SiCl-covered Mo(110), surface cell area 1.12 nm² by rev-vdW-DF2 (remark: the surface itself rearranges; at best metastable in rev-vdW-DF2; a forced packing, past saturation) → work function Φ at 14.3 nm⁻² 5.35 eV, average Bader charge per adsorbate at a coverage of 14.3 nm⁻² -0.10 e
low-density amorphous InGaZnO$_4$ (5.24 g/cm³), O atom (of those within 4 Å) whose 1s level changes most at an O vacancy holding one H (charge -1; with two electrons trapped on metals) by HSE06 ΔSCF on r2SCAN geometries (remark: not checked against measurements; a learned potential made the glass; without the cell's charged background, about 0.2 eV higher per unit of positive charge; some sites may ionize in a larger cell; some sites include a lasting rearrangement of the glass; most sites are probably less stable than at charge +1) → O 1s ⟨ΔE$_b$⟩ over 24 sites (zero at the mean O binding energy of the film without defects) -0.27 eV, O 1s BE shift vs. the defect-free film's O mean (lowest of 24 sites) -1.12 eV, O 1s core-level shift (CLS) from the mean O 1s BE of the defect-free film, maximum across 24 sites 0.47 eV, average O 1s BE shift for the 3 sites with 2 Ga and 1 Zn nearest neighbors (vs. the O mean in the defect-free film) -0.28 eV, average O 1s BE shift for the 3 sites with 2 In and 1 Ga nearest neighbors (vs. the O mean in the defect-free film) -0.19 eV, average O 1s BE shift for the 3 sites with 1 In and 2 Ga nearest neighbors (vs. the O mean in the defect-free film) -0.28 eV
α-TeO$_2$ (space group P4$_1$2$_1$2), interstitial As by DFT-HSE06 (remark: this charge state isn't settled) → r$_{min}$(As–O), charge state q = +5 1.68 Å, r$_{min}$(As–O), charge state q = +3 1.77 Å, r$_{min}$(As–O), charge state q = +1 1.74 Å, r$_{min}$(As–O), charge state q = -1 1.73 Å, r$_{min}$(As–O), charge state q = -2 1.74 Å
reaction of TiCl$_4$ with CH$_3$OH to form Ti(CH$_3$O)Cl$_3$ and HCl in the gas phase by ωB97M-V//ωB97X-D3(BJ) (remark: this method missed its lab check on activation energies) → activation enthalpy at 298 K relative to the separated reactants on the singlet surface 19.3 kJ/mol
wurtzite AlN, N-site Ge, total spin moment of 0 μB in the +5 charge state and 1 μB in the +4 charge state by DD-r2SCAN (remark: one charge is never the lowest (negative U); an unsure charge correction; such values missed their lab check) → energy released on relaxing charge state +5 from the equilibrium geometry of charge state +4 to its own 1.89 eV, energy released on relaxing charge state +4 from the equilibrium geometry of charge state +5 to its own 1.62 eV
the aqueous cleavage of the Si-Cl bond of Si(SiH3)3-Cl (a cluster model of silicon after a halogen's etch) by acid hydrolysis with H3O⁺, 3 further explicit waters, etchant at 1 mol/L, associative path by ωB97M-V/C-PCM//B3LYP-D4 (remark: this method missed its lab check; the change with temperature is unreliable; probably too high, as the hydronium must stay beside the bond) → per-bond log10 TST rate (rate in s⁻¹) for 1 M etchant at T = 80 °C -2.8, per-bond log10 TST rate (rate in s⁻¹) for 1 M etchant at T = 160 °C -1.9
product complex of the gas-phase protolysis Rh(CH2CHCH2)3 + (CH3)3CNH2 → Rh((CH3)3CNH)(CH2CHCH2)2 + CH3CHCH2, calculated as a singlet by ωB97X-D3(BJ) → S − ΣS(free reactants) at 298 K, 1 bar -194.0 J/(mol K), Hirshfeld partial charge summed over the first reactant's atoms 0.25 e
gaseous Hf(EtCp)(NMe2)⁻, doublet, anion of: (dimethylamido)(ethylcyclopentadienyl)hafnium by ωB97M-V//ωB97X-D3(BJ) → quartet–doublet electronic energy gap (E$_Q$ − E$_D$) 0.60 eV
the gas-phase reaction Ti(OMe)4(OH2) → Ti(OMe)4 + H2O by ωB97M(2)//PBE0-D3(BJ) (remark: not checked against measurements) → bond dissociation energy at 298 K (as an enthalpy) 36.9 kJ/mol
bare anatase TiO2(101), ordered monolayer of the alcohol C12H26O (R-OH → RO* + H*, R = dodecyl, H* on a surface anion), 3.45 molecules per nm², 2 per cell by rev-vdW-DF2 (remark: this kind of calculation missed its lab check; protons moved, so the layer isn't quite the equation's product) → monolayer thickness (top atom of the uncoated surface to top atom of the molecules, excluding H) 11.0 Å
monoclinic HfO$_2$ (space group P2$_1$/c), interstitial Au, total spin moment of 1 μB in the +2 charge state and 0 μB in the +1 charge state by DFT-r2SCAN (remark: one charge is never the lowest (negative U); such values missed their lab check) → energy released on relaxing charge state +2 from the equilibrium geometry of charge state +1 to its own 1.55 eV, energy released on relaxing charge state +1 from the equilibrium geometry of charge state +2 to its own 1.65 eV
single gas-phase pair of neutral Cd and Sb atoms, lowest-lying state found, unrestricted orbitals by scalar-relativistic r2SCAN → net number of unpaired electrons at 0.9 Å 1, net number of unpaired electrons at 1 Å 1, net number of unpaired electrons at 1.1 Å 1, net number of unpaired electrons at 1.2 Å 1, net number of unpaired electrons at 1.3 Å 1, net number of unpaired electrons at 1.4 Å 1
aqueous cleavage of the Si-Sb bond of SiH2(OH)-SbH2 (a cluster model of antimony-doped silicon) by OH⁻, 3 additional explicit water molecules, 1 M etchant, associative mechanism by r2SCAN-D4/SMD//B3LYP-D4 (remark: this method missed its lab check; the change with temperature is unreliable) → per-bond log10 TST rate (rate in s⁻¹) for 1 M etchant at T = 80 °C 4.7
monoclinic ZrO2 (space group P21/c), F on O's site next to Si on Zr's site, charge -1, at a 4-fold site of O, C1 symmetry by PBEsol at r2SCAN's lattice → mean Si–O distance (defect Si to 3 O neighbours) 1.780 Å, mean F–Zr distance (defect F to 2 Zr neighbours) 2.205 Å
Si(100)-(2×1):H with H–Si–Si–H dimers, C atom (in C6H15O3Si; bonded to 2 H, O and C; one of 3 alike) of the adsorbed product of the step Si-H* + Si(OEt)4 → Si-Si(OEt)3* + EtOH, 0.85 nm⁻² coverage by HSE06 ΔSCF on r2SCAN+rVV10 geometries (remark: not checked against measurements; the product may have lower forms) → core-level C 1s binding-energy shift (relative to C bonded to 2 H, O and C in gaseous Si(OEt)4) -0.96 eV
zincblende Si$_{0.5}$Ge$_{0.5}$ (space group F$\bar{4}$3m), complex of interstitial H and interstitial O, an ordered alloy, charge 0, spin 1/2, about Cs symmetry, nucleus: Si with 1 H at 1.52 Å, 1 O at 1.63 Å and 2 Ge at 2.35 Å, 3.13 Å from the atom with the most spin by PBEsol on HSE06 geometries (remark: this charge is never the stable one) → Voronoi atomic spin population ρ 0.036 electrons
step in which adsorbed Ru(CH$_2$CHCH$_2$) and adsorbed O react to give adsorbed Ru(CH$_2$CCH$_2$) and adsorbed OH on Ru(0001) by rev-vdW-DF2 (remark: this method puts whole depositions too far uphill) → ΔE$_r$ (each adsorbed species calculated separately) 0.60 eV
hydrogenated amorphous silicon carbonitride (SiCN:H) with 39% H (modelled as Si36N22C28H54), reaction Si-C + CH3OH → Si-OCH3 + H-C of one molecule with one Si-C bond, at one 1.92 Å bond picked for a low transition state, with the attacked Si bonded to 2 N and 2 C, and the leaving C to 1 H and 3 Si at angles of 93°, 102° and 146° to the bond by rev-vdW-DF2 on r2SCAN+rVV10 geometries (remark: the same calculation in r2SCAN+rVV10 missed its lab check on reaction energies; the glass is a bond-switching model) → Δ$_r$E relative to the infinitely separated molecule and glass, negative if exoergic -0.87 eV
amorphous Cu$_{50}$Ta$_{50}$ with one tantalum atom removed, unweighted average over sites by RPBE on r2SCAN geometries (remark: not checked against measurements; a learned potential made the glass; only 2 sites gave a value; sites were chosen for an easy hop of the host's atom) → ΔE$_f$ relative to bulk tantalum 2.09 eV
bare TiN(100), ordered monolayer of the carboxylic acid C9H18O2 (R-COOH → RCOO* + ½ H2, R = octyl), 3.2 molecules per nm², 2 per cell by rev-vdW-DF2 → number of gauche torsions along the tails, N$_g$ 0 per cell, ⟨N$_{bonds}$⟩ (molecule–surface) 2 per molecule, average O–Ti bond length (molecule–surface) 2.08 Å
the gas-phase dissociative ionization e⁻ + HNO3 → HONO⁺ + O + 2 e⁻, parent molecule: nitric acid by B2GP-PLYP-D3(BJ)//ωB97X-D3(BJ) (remark: this method's mean absolute error is over its lab check's limit) → 0 K thermochemical limit for the reaction 13.88 eV
α-quartz SiO2 (space group P3221), B on Si's site next to F on O's site, charge 0, C1 symmetry, local vibrational mode: the 5th highest of 5, in a phonon gap by DFT-r2SCAN (remark: its lab check passed, but had no case like this; may lie within the host's longitudinal optical band) → harm. freq. 904 cm-1, harmonic local-mode frequency with boron-10 substituted for the defect's boron-11 atom 911 cm-1
the aqueous cleavage of the Si-N bond of SiH-NH at a corner of the cage Si4(NH)6, whose other corners bear H (a cluster model of silicon nitride) by HF2⁻, 3 further explicit waters, etchant at 1 mol/L, associative path by ωB97M-V/C-PCM//B3LYP-D4 (remark: this method missed its lab check; the change with temperature is unreliable; ωB97M-V's Si-N barriers are far below those from measured etch rates) → per-bond log10 TST rate (rate in s⁻¹) for 1 M etchant at T = 80 °C 3.6
Si2N2O (space group Cmc21), C on N's site next to C on N's site, charge +1, spin 1/2, about C1 symmetry, nucleus: C with 3 Si at 1.84 to 1.86 Å, part of the defect, 2.68 Å from the atom with the most spin by DD-PBE0 on HSE06 geometries (remark: this charge is never the stable one) → isotropic ¹³C hyperfine coupling constant 9.12 MHz, dipolar ¹³C hyperfine coupling constant T (A∥ = a$_{iso}$ + 2T) 14.4 MHz, Voronoi atomic spin population ρ 0.161 electrons
amorphous hydrogenated carbon (a-C:H) containing 36 at.% hydrogen (C$_{96}$H$_{54}$ model), one H2O molecule, at one cell's bottleneck, in a ring of 28 C atoms, centred 1.41 Å from the nearest atom of the undisturbed glass, closest contact H to C 1.91 Å, at the transition state by r2SCAN+rVV10 (remark: the glass is a bond-switching model; for the intact gas, which may also react with the glass) → 7th highest harmonic vibrational wavenumber of the guest in the rigid glass 250 cm-1, 8th highest harmonic vibrational wavenumber of the guest in the rigid glass 230 cm-1
polar orthorhombic (Pca21) HfO2 with Ca on 6.25% of the cation sites and Mo on 6.25% of the cation sites, stress-free, one quasi-random Hf28Ca2Mo2O64 cell by DFT-r2SCAN (remark: not checked against measurements) → unit-cell edge length a 5.258 Å, lattice constant b 5.041 Å, lattice constant c 5.072 Å
second transition state in the aqueous cleavage of the Si-Si bond of Si(OH)3-SiH3 (a cluster model of silicon) by H3PO4, 3 further explicit waters, etchant at 1 mol/L, associative path; at this point: Si-Si breaks and 3 H transfers by ωB97M-V/SMD//B3LYP-D4 → Wiberg index of the scissile Si–Si bond to the leaving group 0.19, IAO charge on the central Si atom 1.89 e, leaving Si atom charge (IAO) -0.29 e
Cl substituting for Co at the coincidence interface of Si-terminated CoSi2(111) with Ta-terminated WC-type TaN(0001), solute at an Co site, 1.5 Å from the interface plane, 0.86 nm² of interface per solute atom, matching 7:12 surface unit cells, rotated 10.9°, TaN at -2.2% and -2.2% strain by DFT-r2SCAN (remark: not checked against measurements; an idealized interface, with no sites tried inside the TaN) → solute binding energy relative to a substitutional site in bulk CoSi$_2$, negative if bound 0.75 eV
a shorted capacitor of polar (Pca21) Hf0.5Zr0.5O2 (001) between Mo(110) electrodes, 8 cation planes thick, ordered alloy, bcc Mo strained to fit the film, abrupt single-domain model, polarization counted from cubic fluorite, with 1/2 O added and 1/2 H added for each outermost cation at its top interface, polarized toward the top interface, at the interface that the polarization points away from by r2SCAN+rVV10 (remark: not checked against measurements) → N$_{contacts}$/A for O(film)–Mo(electrode) 18.9 per nm², shortest contact distance between film O and electrode Mo atoms 2.07 Å, average O–Mo contact length (O in the film, Mo in the electrode) 2.19 Å, N$_{contacts}$/A for Zr(film)–Mo(electrode) 13.9 per nm², shortest contact distance between film Zr and electrode Mo atoms 2.94 Å, average Zr–Mo contact length (Zr in the film, Mo in the electrode) 3.40 Å
gas-phase dissociative ionization e⁻ + nPrCHO → CH3CH2CH2CO⁺ + H + 2 e⁻, parent molecule: butanal by ωB97M-V//ωB97X-D3(BJ) → 0 K thermochemical limit for the reaction 10.34 eV
Ti adatom on Al/Ti-terminated L10 TiAl(110), unreconstructed surface by RPBE (remark: not checked against measurements; its lowest form is Ti on Al's site plus Al adatom; uses lower magnetic states in which it wasn't relaxed) → effective formation energy E$_f$,eff at T = 300 °C, referenced to the stoichiometric bulk 1.49 eV
CH$_3$F surface species on a CoSi$_2$(111) slab with silicon termination by detailed balance with unit sticking on r2SCAN+rVV10//rev-vdW-DF2 (remark: the same calculation in rev-vdW-DF2 missed its lab check on binding energies) → log10(k$_{des}$/s⁻¹) at 200 °C 12.2, log10(k$_{des}$/s⁻¹) at 300 °C 12.4, log10(k$_{des}$/s⁻¹) at 400 °C 12.5